Simulation summary

Na₂GeTeO₆ in #163 (300 K) was studied in r²SCAN, where its median group speed of heat-carrying modes in the direction of best heat conduction equals 2.8 km/s and its τ_median of heat carriers along the axis of largest κ equals 8.2 ps.

Within r²SCAN, Y2(CN2)3 in C2/m (at 300 K) is found to have a median group speed of heat-carrying modes in the direction of best heat conduction of 3.4 km/s and a τ_median of heat carriers along the axis of largest κ of 8.3 ps.

Bi₂DyO₄Br in #123 (600 K) was studied in r²SCAN, where its median group velocity of heat-carrying phonons along the direction of lowest thermal conductivity equals 1.6 km/s and its κ-weighted median phonon lifetime for transport along the least conductive direction equals 22 ps.

Within r²SCAN, palladium selenate (PdSeO₄) in #15 (300 K) is found to have a median group velocity of heat-carrying phonons along the direction of lowest thermal conductivity of 1.3 km/s and a κ-weighted median phonon lifetime for transport along the least conductive direction of 9.4 ps.

layered lithium niobite (300 K) was studied in r²SCAN, where its median group speed of heat-carrying modes in the direction of best heat conduction equals 3.8 km/s and its τ_median of heat carriers along the axis of largest κ equals 4.8 ps.

Within r²SCAN, Ga₄CdP₄S in #160 (600 K) is found to have a median group speed of heat-carrying modes in the direction of best heat conduction of 2.1 km/s and a τ_median of heat carriers along the axis of largest κ of 20 ps.

Pd₃K₂Se₄ in #70 (300 K) was studied in r²SCAN+rVV10, where its median group speed of heat-carrying modes in the direction of best heat conduction equals 1.2 km/s and its τ_median of heat carriers along the axis of largest κ equals 6.6 ps.

Within r²SCAN, Al₂Ca₃As₄ in #58 (600 K) is found to have a median group velocity of heat-carrying phonons along the direction of lowest thermal conductivity of 1.6 km/s and a κ-weighted median phonon lifetime for transport along the least conductive direction of 4.9 ps.

CaAs₂O₆ in #162 (300 K) was studied in r²SCAN, where its median group velocity of heat-carrying phonons along the direction of lowest thermal conductivity equals 2.2 km/s and its κ-weighted median phonon lifetime for transport along the least conductive direction equals 13 ps.

GaSiTe in R-3m (at 600 K) was studied in r²SCAN+rVV10, where its median group speed of heat-carrying modes in the direction of best heat conduction equals 1.8 km/s and its τ_median of heat carriers along the axis of largest κ equals 35 ps.

SrGa2SnO6 in R-3 (at 300 K) was studied in r²SCAN, where its median group speed of heat-carrying modes in the direction of best heat conduction equals 2.9 km/s and its τ_median of heat carriers along the axis of largest κ equals 11 ps.

Ba2MgSnS5 in Cmc21 (at 300 K) was studied in r²SCAN+rVV10, where its median group speed of heat-carrying modes in the direction of best heat conduction equals 1.4 km/s and its τ_median of heat carriers along the axis of largest κ equals 3.0 ps.

AgCe₃GeS₇ in #173 (300 K) was studied in r²SCAN, where its median group speed of heat-carrying modes in the direction of best heat conduction equals 1.7 km/s and its τ_median of heat carriers along the axis of largest κ equals 9.2 ps.

Within r²SCAN+rVV10, Bi₃SbTe₆ in #166 (300 K) is found to have a median group velocity of heat-carrying phonons along the direction of lowest thermal conductivity of 0.86 km/s and a κ-weighted median phonon lifetime for transport along the least conductive direction of 63 ps.

CoSrOSe in #186 (300 K) was studied in r²SCAN, where its median group velocity of heat-carrying phonons along the direction of lowest thermal conductivity equals 1.8 km/s and its κ-weighted median phonon lifetime for transport along the least conductive direction equals 12 ps.

HoSeF in #62 (600 K) was studied in r²SCAN, where its median group speed of heat-carrying modes in the direction of best heat conduction equals 1.7 km/s and its τ_median of heat carriers along the axis of largest κ equals 4.4 ps.

Within r²SCAN, TiP₂S₆ in #43 (600 K) is found to have a median group velocity of heat-carrying phonons along the direction of lowest thermal conductivity of 1.3 km/s and a κ-weighted median phonon lifetime for transport along the least conductive direction of 7.7 ps.

Within r²SCAN, GaBaAsO in #186 (300 K) is found to have a median group speed of heat-carrying modes in the direction of best heat conduction of 1.4 km/s and a τ_median of heat carriers along the axis of largest κ of 12 ps.

VSbSe₃ in #62 (300 K) was studied in r²SCAN+rVV10, where its median group velocity of heat-carrying phonons along the direction of lowest thermal conductivity equals 1.3 km/s and its κ-weighted median phonon lifetime for transport along the least conductive direction equals 30 ps.

α-tin selenide (300 K) was studied in r²SCAN+rVV10, where its median group velocity of heat-carrying phonons along the direction of lowest thermal conductivity equals 1.0 km/s and its κ-weighted median phonon lifetime for transport along the least conductive direction equals 12 ps.

MnVP₂O₈F₂ in #2 (300 K) was studied in r²SCAN+U, where its median group speed of heat-carrying modes in the direction of best heat conduction equals 2.8 km/s and its τ_median of heat carriers along the axis of largest κ equals 5.9 ps.

Within r²SCAN+rVV10, Hf₃CrSe₈ in #166 (300 K) is found to have a median group speed of heat-carrying modes in the direction of best heat conduction of 1.9 km/s and a τ_median of heat carriers along the axis of largest κ of 30 ps.

Within r²SCAN, Ti₂Mn₂CoS₈ in #12 (600 K) is found to have a median group velocity of heat-carrying phonons along the direction of lowest thermal conductivity of 2.1 km/s and a κ-weighted median phonon lifetime for transport along the least conductive direction of 3.2 ps.

Within r²SCAN+rVV10, CuS₂F in #20 (300 K) is found to have a median group speed of heat-carrying modes in the direction of best heat conduction of 2.1 km/s and a τ_median of heat carriers along the axis of largest κ of 2.2 ps.

Within r²SCAN, β-vanadyl phosphate (600 K) is found to have a median group velocity of heat-carrying phonons along the direction of lowest thermal conductivity of 2.0 km/s and a κ-weighted median phonon lifetime for transport along the least conductive direction of 2.4 ps.

Within r²SCAN, HfMgN₂ in #62 (300 K) is found to have a median group velocity of heat-carrying phonons along the direction of lowest thermal conductivity of 2.5 km/s and a κ-weighted median phonon lifetime for transport along the least conductive direction of 76 ps.

Within r²SCAN+rVV10, SnP₂O₆F₂ in #147 (300 K) is found to have a median group velocity of heat-carrying phonons along the direction of lowest thermal conductivity of 1.3 km/s and a κ-weighted median phonon lifetime for transport along the least conductive direction of 19 ps.

GaNaTe₂ in #140 (300 K) was studied in r²SCAN+rVV10, where its median group velocity of heat-carrying phonons along the direction of lowest thermal conductivity equals 1.2 km/s and its κ-weighted median phonon lifetime for transport along the least conductive direction equals 4.7 ps.

GeP₂S₆ in #146 (300 K) was studied in r²SCAN+rVV10, where its median group velocity of heat-carrying phonons along the direction of lowest thermal conductivity equals 2.1 km/s and its κ-weighted median phonon lifetime for transport along the least conductive direction equals 34 ps.

InAl11O17 in P63/mmc (at 600 K) was studied in r²SCAN, where its median group velocity of heat-carrying phonons along the direction of lowest thermal conductivity equals 2.3 km/s and its κ-weighted median phonon lifetime for transport along the least conductive direction equals 1.4 ps.

WMoS4 in P-6m2 (at 300 K) was studied in r²SCAN+rVV10, where its median group velocity of heat-carrying phonons along the direction of lowest thermal conductivity equals 1.5 km/s and its κ-weighted median phonon lifetime for transport along the least conductive direction equals 72 ps.

TaCuO₃ in #12 (600 K) was studied in r²SCAN, where its median group velocity of heat-carrying phonons along the direction of lowest thermal conductivity equals 1.1 km/s and its κ-weighted median phonon lifetime for transport along the least conductive direction equals 5.9 ps.